DFT results

With optB88-vdW//rev-vdW-DF2, we obtain for the reaction AlH(acac)* → Al(acac)* + H* on Al/Sc-terminated Al3Sc(111) (acac: acetylacetonate) (remark: this method puts whole depositions too far uphill) a reaction energy (each species adsorbed separately) of 0.02 eV.